Simulation summary

Calculations on a substitutional Mo impurity at the Hf site (Mo_Hf) in monoclinic HfO2 with r²SCAN with HSE06 band edges (remark: such peaks were too low in GaN) yield an emission peak energy for radiative electron capture in charge state +1 of 2.06 eV.

With r²SCAN with HSE06 band edges, we obtain for a substitutional Zn impurity at the C site (Zn_C) in β-SiC (remark: such peaks were too low in GaN) an emission peak energy for radiative electron capture in charge state +2 of 0.83 eV.

With r²SCAN with HSE06 band edges, we obtain for a substitutional Cr impurity at the Hf site (Cr_Hf) in ordered Hf0.5Zr0.5O2 in P-1, no. 2 (an ordered alloy) (remark: such peaks were too low in GaN; this method missed its lab check on levels) an emission peak energy for radiative electron capture in charge state 0 of 2.41 eV.

Calculations on a Na interstitial (Na_i) in C in Fd-3m, no. 227 with r²SCAN with HSE06 band edges (remark: the carriers may be the host's own; a lower state may be missing; such peaks were too low in GaN) yield a PL peak position for radiative hole capture by the 0 charge state of 2.65 eV.

With r²SCAN with HSE06 band edges + a polaron self-interaction correction, we obtain for a substitutional Ti impurity at the Y site (Ti_Y) in yttrium aluminum nitride YAl3N4 in Cm, no. 8 (an ordered alloy) (remark: such peaks were too low in GaN; this method missed its lab check on levels) a PL peak position for radiative hole capture by the 0 charge state of 2.32 eV.

Calculations on Gd on Ta's site in B-Ta2O5 in C2/c with r²SCAN with HSE06 band edges + a polaron self-interaction correction (remark: a charge may not be stable; such peaks were too low in GaN) yield an emission peak energy for radiative electron capture in charge state -1 of 2.18 eV.

With r²SCAN with HSE06 band edges, we obtain for a Cr interstitial (Cr_i) in cubic CdS in F-43m, no. 216 (remark: a lower state may be missing; such peaks were too low in GaN) a PL peak position for radiative hole capture by the +1 charge state of 0.62 eV.

Calculations on a N interstitial (N_i) in Al2MgO4 spinel with r²SCAN with HSE06 band edges (remark: a lower state may be missing; such peaks were too low in GaN) yield a PL peak position for radiative hole capture by the -1 charge state of 2.30 eV.